First-principles data

When trigonal ordered ZrS$_{0.2}$Se$_{1.8}$ (space group P3m1, #156) (-1% equibiaxial strain in (0001)) is calculated with HSEsol, the computed direct gap E$_{g}$,dir is 1.548 eV.